{"compound": "Pt3Ga (101) surface", "space_group": "I4/mcm, tetragonal", "system": "4.5 Å film", "method": "rev-vdW-DF2", "remark": "doubtful: it includes the strain energy of another functional's geometry", "surface energy γ [J/m²]": 1.80}
{"compound": "Hf3NbMn8", "space_group": "R3m", "method": "DFT-PBEsol", "lattice constant a [Å]": 4.845, "length of lattice vector c [Å]": 23.71}
{"compound": "Ga2AlBAs4 (11-20) surface", "space_group": "R3m, rhombohedral", "system": "5.8 Å film", "method": "DFT-HSE06", "surface energy γ [J/m²]": 0.59}
{"compound": "In4GaAlSb6", "space_group": "C2, monoclinic", "system": "In-site Cd (site 2 of 4), 1 in 12", "method": "DFT-PBEsol", "substitution energy E_sub [eV]": 0.05}
{"compound": "Hf6GaBi2", "space_group": "P-62m, hexagonal", "system": "neutral Bi vacancy, 27-atom cell", "method": "DFT-r2SCAN", "density of states within about 0.4 eV of the Fermi energy [states/eV per atom]": 0.563}
{"compound": "Pt3Ir2Co", "space_group": "Cmmm, orthorhombic", "method": "MACE-MPA-0 (machine-learned potential)", "modulus of rigidity (Hill average) [GPa]": 121.7, "VRH Young's modulus [GPa]": 320.6, "Γ-point frequency of the computational cell's topmost phonon branch [cm-1]": 199.2, "isotropic Poisson ratio (VRH)": 0.317, "speed of sound (longitudinal, polycrystalline) [km/s]": 4.819, "transverse wave speed cT in a polycrystalline solid [km/s]": 2.496}
{"compound": "Bi2STeI2", "space_group": "Pm, monoclinic", "system": "sheet, 2 layers", "method": "r2SCAN+D3(BJ)", "remark": "doubtful", "CBM depth below vacuum [eV]": 4.99}
{"compound": "La8Co3Pd", "space_group": "R-3m", "method": "MACE-MPA-0 (machine-learned potential)", "modulus of rigidity (Hill average) [GPa]": 11.51, "VRH Young's modulus [GPa]": 30.58, "C11 [GPa]": 53.71, "C12 [GPa]": 28.38, "C13 [GPa]": 21.75, "C33 [GPa]": 31.26}
{"compound": "RuCu3Al8", "space_group": "Pm-3m, cubic", "system": "neutral Ru-on-Al antisite defect, 24-atom cell, from the pure elements", "method": "DFT-PBEsol", "formation enthalpy [eV]": 1.10}
{"compound": "SrSnP2O8", "space_group": "P-3", "system": "neutral O vacancy (2-fold site), 36-atom cell, from the pure elements", "method": "r2SCAN+D3(BJ)-ATM", "formation enthalpy [eV]": 4.16}
{"compound": "InGa3Se3S", "space_group": "R3m, rhombohedral", "system": "neutral Ga vacancy (next to 1 In and 3 Se), 32-atom cell", "method": "HSE06+D3(BJ)", "calculated maximum bandgap in the neighbourhood of the Fermi energy [eV]": 1.009, "calculated HOMO-LUMO energy gap ΔEHL [eV]": 0.000}
{"compound": "MgPt2Ga (10-10) surface", "space_group": "P63/mmc, hexagonal", "system": "11.0 Å film", "method": "rev-vdW-DF2", "density of states within about 0.2 eV of the Fermi energy [states/eV per atom]": 0.408}
{"compound": "Mg2LaZn2Sn2 (11-20) surface", "space_group": "R-3m, rhombohedral", "system": "9.4 Å film", "method": "DFT-HSE06", "remark": "doubtful: it includes the strain energy of another functional's geometry", "surface energy γ [J/m²]": 0.65}
{"compound": "RuRh2Al3", "space_group": "P4/mmm, tetragonal", "system": "Al-site In (8-fold site), 1 in 12", "method": "DFT-HSE06", "density of states within about 0.4 eV of the Fermi energy [states/eV per atom]": 0.190}
{"compound": "Ca4Hf4O11", "space_group": "Pm, monoclinic", "system": "Hf-site La (6-fold site), 1 in 8", "method": "OFR2", "calculated maximum bandgap in the neighbourhood of the Fermi energy [eV]": 2.169, "calculated HOMO-LUMO energy gap ΔEHL [eV]": 0.714}
{"compound": "La4Zn2O", "space_group": "I4/mmm, tetragonal", "method": "DFT-PBEsol", "remark": "without LO-TO splitting", "highest optical phonon frequency at Γ [cm-1]": 340}